First-principles data

VRu₅Ir₂(011) surface [#38] | r²SCAN | surface energy 3.1 J/m2
Hg₄Ge₂₃(221) surface [#223] | r²SCAN (remark: perhaps lowered by a distortion) | surface energy 0.9 J/m2
Sc₂ON(100) surface [#141] | r²SCAN | surface energy 1.4 J/m2
BeSnAsP(221) surface [#9] | r²SCAN | surface energy 0.9 J/m2
NaSr₅Zn₆O₁₂(101) surface [#4] | r²SCAN | surface energy 0.8 J/m2
SrNb₂Se₄(010) surface [#35] | r2SCAN+rVV10 | surface energy 0.9 J/m2
Mn₃N(010) surface [#65] | r²SCAN | surface energy 0.9 J/m2
TaMo₅HTe₈(202̄1) surface [#144] | r²SCAN | surface energy 0.4 J/m2
Sn₃GeO₈(101) surface [#14] | r²SCAN | surface energy 1.4 J/m2
Tc₃Co(022̄1) surface [#166] | r²SCAN | surface energy 2.8 J/m2
MnFe4Si3 [Amm2], (011) surface | r²SCAN | surface energy 2.1 J/m2
NaSr₁₅Ir₈Ta₈O₄₈(010) surface [#1] | r²SCAN | surface energy 1.6 J/m2
Ra9Sn4O17 [I-4], (110) surface, another cut | r²SCAN | surface energy 0.7 J/m2
Ba₂Pd₃PtTl₂In₂(010) surface [#6] | r²SCAN | surface energy 0.7 J/m2
VS(112̄0) surface [#194] | r²SCAN | surface energy 1.3 J/m2
GaSiAsSe(0001) surface [#160] | r²SCAN | surface energy 0.0 J/m2